compound & symmetry & method & result \\
\hline
Rb3PbNp2O9 & #164 & r2SCAN+U & unsigned on-site spin magnetic moment (Np, w/ SOC) 1.17 Bohr magnetons \\
Al2SiO5 & #6 & r2SCAN meta-GGA & b-axis hole mass m_h,b 4.5 m₀ \\
Sc6CSe3 & #14 & r2SCAN meta-GGA & average QTAIM atomic volume of Sc 13.6 Å3; average QTAIM atomic volume of C 22.6 Å3; average QTAIM atomic volume of Se 29.2 Å3 \\
PuCoSb & #216 & r2SCAN meta-GGA & electron DOS effective mass 23 m₀; effective density of states in the conduction band at 300 K 2.8e+21 per cm³; ΔE to next CB (same spin) 0.00 eV; exchange splitting between the conduction band minima of the two spin channels 0.29 eV; hole effective mass 0.39 m₀; m_h* (DOS) 0.72 m₀ \\